1. Bi4Te3SSe2 (Pm), -3% uniaxial strain along [001], other dimensions held: PBE+D3(BJ) mean nearest-neighbor separation 2.907 Å, d_min(Bi–first shell) 2.736 Å, distance from bismuth to the furthest atom in its first coordination sphere 3.247 Å
2. ordered Ga₀.₅Al₀.₅P₀.₇₅As₀.₂₅ (Amm2), +2.4% strain along the [010] axis, no transverse cell relaxation: GGA-PBE mean nearest-neighbor separation 2.412 Å, d_min(Al–first shell) 2.402 Å, distance from aluminum to the furthest atom in its first coordination sphere 2.449 Å